We ran RPBE + dilute-defect thermodynamics on Hf2Si (dihafnium silicide) (space group I4/mcm) (0.2 at% Hf above stoichiometry) (remark: the same calculation in r2SCAN missed its lab check on diffusion in compounds) and found that its effective activation energy at 300 °C of diffusion by the Hf vacancy, formation plus migration (in the basal plane) is 6.41 eV.

When HfSi (hafnium monosilicide) (space group Pnma) (0.2 at% Si above stoichiometry) is calculated with r2SCAN + dilute-defect thermodynamics (remark: this method missed its lab check on diffusion in compounds; a lower path may exist), the effective activation energy at 300 °C of diffusion by the Hf vacancy, formation plus migration (along c) is 4.62 eV, the effective activation energy at 300 °C of diffusion by the Si antisite-vacancy pair, formation plus migration (along c) is 3.34 eV, the effective activation energy at 300 °C of diffusion by the divacancy, formation plus migration (along c) is 6.10 eV and the effective activation energy at 300 °C of diffusion by the Hf interstitial, formation plus migration (along c) is 11.52 eV.